r2SCAN meta-GGA gives Ba2AuScO6 (R-3m) an avg. Bader charge (Ba) of 1.62 e, an avg. Bader charge (Au) of 1.67 e, an avg. Bader charge (Sc) of 2.04 e and an avg. Bader charge (O) of -1.16 e.

r2SCAN meta-GGA predicts that cubic CrH8Li6 (Fm-3m) has an avg. Bader charge (Li) of 0.88 e, an avg. Bader charge (Cr) of 1.03 e and an avg. Bader charge (H) of -0.78 e.

r2SCAN meta-GGA predicts that orthorhombic CeMgRhRu (Pmmm) has an avg. Bader charge (Ce) of 1.11 e, an avg. Bader charge (Mg) of 1.55 e, an avg. Bader charge (Ru) of -1.25 e and an avg. Bader charge (Rh) of -1.41 e.

r2SCAN meta-GGA gives monoclinic Te4Ti3 (C2/m) an avg. Bader charge (Ti) of 1.36 e and an avg. Bader charge (Te) of -1.02 e.

r2SCAN meta-GGA gives orthorhombic PtSc3Zn (Cmcm) an avg. Bader charge (Sc) of 1.27 e, an avg. Bader charge (Pt) of -2.48 e and an avg. Bader charge (Zn) of -1.11 e.

r2SCAN meta-GGA gives SrGeO3 (P21/c) an avg. Bader charge (Sr) of 1.66 e, an avg. Bader charge (Ge) of 2.43 e and an avg. Bader charge (O) of -1.37 e.

r2SCAN meta-GGA gives orthorhombic Mg2Pt2RhY3Zn (Amm2) an avg. Bader charge (Y) of 1.68 e, an avg. Bader charge (Mg) of 1.42 e, an avg. Bader charge (Rh) of -2.65 e, an avg. Bader charge (Pt) of -2.50 e and an avg. Bader charge (Zn) of -0.22 e.

r2SCAN meta-GGA gives orthorhombic Ag6InMg (Amm2) an avg. Bader charge (Mg) of 1.56 e, an avg. Bader charge (Ag) of -0.34 e and an avg. Bader charge (In) of 0.46 e.

r2SCAN meta-GGA gives orthorhombic Cu3Ga8Ni2 (Cmmm) an avg. Bader charge (Ni) of -0.61 e, an avg. Bader charge (Cu) of -0.30 e and an avg. Bader charge (Ga) of 0.26 e.

r2SCAN meta-GGA predicts that monoclinic MnNiP (P21/m) has an avg. Bader charge (Mn) of 0.93 e, an avg. Bader charge (Ni) of -0.01 e and an avg. Bader charge (P) of -0.92 e.

r2SCAN meta-GGA predicts that Ca6Ag5Ga (Cmmm) has an avg. Bader charge (Ca) of 1.33 e, an avg. Bader charge (Ag) of -1.29 e and an avg. Bader charge (Ga) of -1.54 e.

r2SCAN meta-GGA predicts that orthorhombic AsDyS (Pnma) has an avg. Bader charge (Dy) of 1.87 e, an avg. Bader charge (As) of -0.54 e and an avg. Bader charge (S) of -1.32 e.